First-principles data

1. junction of amorphous HfO<sub>2</sub> and amorphous SiO<sub>2</sub> between TiN(001) slabs with its oxygen content raised by 1.7 atoms per square nanometer, Si atom (bonded to 4 O at 1.59 to 1.65 Å; 4.1 Å into the amorphous SiO2 from the electrode's outer plane) in a stack: r2SCAN ΔSCF (remark: atoms' shifts narrowly missed their lab check; one small model of the interface; the shift's zero is unsure by a few tenths of an eV; the frozen core made Si's shifts 12% too large in test molecules) silicon 2p binding energy minus its average over the amorphous SiO<sub>2</sub> region 3 to 5.5 Å away from the metal 0.56 eV
2. reduced-density amorphous InGaZnO<sub>4</sub> (ρ = 4.75 g cm⁻³), O atom (bonded to 1 Ga and 2 Zn; 3.86 Å from the defect) at an O vacancy holding two H (charge +2; as one H on metal and a hydroxyl; the missing O was bonded to 2 In and 1 Ga; nearest metals Ga at 1.7 Å, In at 2.0 Å, In at 2.4 Å, Ga at 3.3 Å and Zn at 3.8 Å): DFT (r2SCAN) (remark: such values missed their lab check; a learned potential made the glass) ¹⁷O quadrupolar coupling constant C_Q 5.49 MHz, EFG asymmetry parameter η 0.26
3. adsorbed Ta cluster of size n = 6 on Cu(100): r2SCAN+rVV10 (remark: this method missed its lab check; reactions weren't searched for, so a lower one may exist) ΔE (surface-bond-breaking vs lowest-energy intact configuration) -0.49 eV
4. β-Si3N4 (P63/m), Au on Si's site, net spin 0 μB at charge -1 and 1 μB at charge -2, in a metastable form at charge -2: DFT (r2SCAN) (remark: the spin is unsure; such values missed their lab check) lattice relaxation energy in charge state -1, starting from the relaxed structure of charge state -2 0.55 eV, mean number of phonons emitted (Huang–Rhys factor) on relaxing in charge state -1 from the charge -2 geometry 9.6, effective phonon energy at charge -1, -1/-2 configuration coordinate 42 meV, lattice relaxation energy in charge state -2, starting from the relaxed structure of charge state -1 0.56 eV, mean number of phonons emitted (Huang–Rhys factor) on relaxing in charge state -2 from the charge -1 geometry 10, effective phonon energy at charge -2, -1/-2 configuration coordinate 42 meV
5. hydroxylated monoclinic HfO<sub>2</sub>(-111) surface (2.3 terminal OH/nm², 2.3 bridging OH/nm²), surface O atom (bonded to H and Hf, and to Ru of the adsorbate; 0.1 Å above the adsorbate-free surface's top heavy atom) beside the adsorbed product of the step O-H* + Ru(EtCp)(dmpd) → O-Ru(EtCp)* + Hdmpd (dmpd = 2,4-dimethylpentadienyl), coverage = 0.76/nm2: r2SCAN+rVV10 (remark: the product may have lower forms) bond length d(O-H) 0.96 Å, bond length d(O-Hf) 2.08 Å, d(O–Ru_ads) 2.09 Å
6. H-saturated Si(111) (one H bonded to each top Si atom) after 3.5 HF per nm² have been adsorbed, cell area 1.15 nm²: r2SCAN+rVV10 (remark: a rebuilt layer, which a real surface needn't reach) mean q<sub>Bader</sub>(Si) before modification, lifted surface Si bonded to 3 added F atoms 0.67 e, Bader charge after modification (mean), lifted surface Si bonded to 3 added F 2.10 e
7. zinc-blende GaP (F-43m), O on P's site, net spin 1 μB at charge 0 and 0 μB at charge -1: DD-r2SCAN (remark: such values missed their lab check) lattice relaxation energy in charge state 0, starting from the relaxed structure of charge state -1 1.06 eV, lattice relaxation energy in charge state -1, starting from the relaxed structure of charge state 0 0.47 eV
8. bare ruthenium(0001), reaction Hf(NEtMe)4 → Hf(NEtMe)3* + NEtMe* (Hf(NEtMe)4 = tetrakis(ethylmethylamido)hafnium) at a full inhibitor layer of 3-hexyne (bound by hexyne → C6H9* + ½ H2; 3.2 per nm²), in-plane cell area 1.57 nm², pressure of the gas 10 Pa: transition-state theory on optB88-vdW//r2SCAN+rVV10 (remark: not checked against measurements; from a constrained structure, not a true saddle; the inhibitors move aside, over an unknown barrier; with estimated vibrations) log10 of the rate constant from the adsorbed state in s⁻¹ at 250 °C -34.5
9. MoOF<sub>3</sub>* → MoOF<sub>2</sub>* + F* on Mo(110): harmonic transition-state theory on optB88-vdW//rev-vdW-DF2 (remark: the same calculation in rev-vdW-DF2 missed its lab check on barriers) log10 of the forward rate coefficient in s⁻¹ at 200 °C 8.3, log10 of the forward rate coefficient in s⁻¹ at 300 °C 9.1, log10 of the forward rate coefficient in s⁻¹ at 400 °C 9.6, lg(k<sub>rev</sub>/s⁻¹) at 300 °C, site-normalised, unit coverages 6.9
10. amorphous Al<sub>2</sub>O<sub>3</sub> surface bearing 7.2 OH groups per nm², reaction [C4H9O3P]H* + HfCl4 → [C4H9O3P]HfCl3* + HCl at a full inhibitor layer of butylphosphonic acid (bound by BuPO3H2 + OH* → PC4H10O3* + H2O; 5.4 per nm²), supercell area of 1.11 nm²: HSE06-D3(BJ)//r2SCAN+rVV10 (remark: not checked against measurements; a product has no bond to the surface, and might desorb; one patch of a glass that a learned potential made; other bonds change too; the reference layer relaxed to a lower form; the slab has a lower form) overall reaction energy, separated reactants to separated products 0.40 eV
11. F substituting for O in a stack of amorphous HfO<sub>2</sub> sandwiched between TiN(001) electrodes, with 5.2 nm⁻² of excess O, within the amorphous HfO<sub>2</sub> layer, d = 9.5 Å from the electrode's outermost plane, interface 1, 4 Hf neighbours, 8.6×10¹³ cm^-2: hybrid DFT (HSE06) (remark: one site in one model; includes a wider rearrangement of the stack; not checked against measurements) defect formation energy, E<sub>F</sub> set by the metal electrode, μ from the total energies of the F<sub>2</sub> and O<sub>2</sub> molecules -0.48 eV
12. reaction Ni(Me-amd)* + H* → Ni* + HMe-amd* on Ni-terminated δ-Ni2Si(100) (axes b < a < c), HMe-amd: N,N'-dimethylacetamidine, Me-amd: N,N'-dimethylacetamidinate: harmonic transition-state theory on r2SCAN+rVV10//rev-vdW-DF2 (remark: the same calculation in rev-vdW-DF2 missed its lab check on barriers; the saddle is only one stage's, and another may be higher; DFT didn't follow the whole path) log10 of the forward reaction rate per site in s⁻¹ at unit coverages and 200 °C 3.8, log10 of the forward reaction rate per site in s⁻¹ at unit coverages and 300 °C 5.4, log10 of the forward reaction rate per site in s⁻¹ at unit coverages and 400 °C 6.5, lg(k<sub>rev</sub>/s⁻¹) at 300 °C, site-normalised, unit coverages 7.9
13. ZrO<sub>2</sub> + 3.12 at.% Ca (cation basis), orthorhombic Pbca, antipolar, with 1.56% of O sites empty to balance the dopant charge, +3% biaxial strain relative to the polar phase's (111) plane, lowest-energy orientation for this phase, one Zr<sub>31</sub>CaO<sub>63</sub> SQS cell: r2SCAN+rVV10 (remark: not checked against measurements) total energy difference with respect to the Pca2_1 ferroelectric film 8.1 meV per formula unit
14. sulfur–lead neutral-atom pair in isolation, pair energy minus the sum of the isolated-atom energies, lowest state found: scalar-relativistic CCSD(T) (remark: not checked against measurements; lacks spin-orbit coupling, which matters here) pair interaction energy at an interatomic distance of 1.6 Å 9.014 eV, pair interaction energy at an interatomic distance of 1.8 Å 0.378 eV, pair interaction energy at an interatomic distance of 2 Å -3.273 eV, pair interaction energy at an interatomic distance of 2.2 Å -4.460 eV
15. α-cristobalite SiO<sub>2</sub>(101) slab with single (Q3) silanols at a coverage of 4.9 nm⁻², surface O atom (bonded to H and Si, and to Mo of the adsorbate; donating an H bond to O; 0.3 Å below the adsorbate-free surface's top heavy atom) beside intact adsorbed MoOCl4, coverage = 0.61/nm2: PBEsol ΔSCF on r2SCAN+rVV10 geometries (remark: its lab check passed, but had no case like this) oxygen 1s ionisation energy referred to the adsorbate-free surface's vacuum level after calibration against a single measured line 538.60 eV, O 1s BE shift from the substrate signal 0.66 eV
16. wurtzite GaN doped with 16.7% Gd on the cation sites, (0001) film, biaxial strain ε = +3%, one quasi-random cation arrangement in a Ga<sub>40</sub>Gd<sub>8</sub>N<sub>48</sub> cell: DFT (LDA) (remark: not checked against measurements) low-frequency dielectric constant for E ⊥ c, clamped cell 11.98, static dielectric tensor component ε<sub>33</sub> at fixed strain 14.14
17. gaseous GeHEt, name: ethylhydridogermanium: PBE0-D3(BJ)//ωB97X-D3(BJ) (remark: not checked against measurements) vertical ionization energy 8.47 eV, adiabatic ionization energy 8.06 eV, vertical electron affinity EA_v 0.80 eV, adiabatic electron affinity (AEA) 0.88 eV, first VDE of the corresponding monoanion 0.92 eV
18. a-In-Ga-O (cation ratio In:Ga = 1:5), Ga atom (bonded to 5 O at 1.85 to 2.19 Å), defect-free, melt-quenched sample 1: LAK on r2SCAN geometries (remark: such values missed their lab check; a learned potential made the glass) nuclear quadrupole coupling constant C_Q of ⁷¹Ga 12.6 MHz